DFT results

| formula | symmetry | system | functional | result |
|---|---|---|---|---|
| P2Pd | Pa-3 | with the lattice vectors of NiP2 | DFT (PBEsol) | Voigt–Reuss–Hill shear modulus 116.6 GPa; Young's modulus (Voigt–Reuss–Hill average) 313.2 GPa; C11 570.9 GPa; C12 212.8 GPa; C44 86.97 GPa |
| O4Sn3 | P2_1/c | +0.75% axial strain in the [001] direction | AK13 | harmonic mean of the directional hole effective masses 2.487 m_e |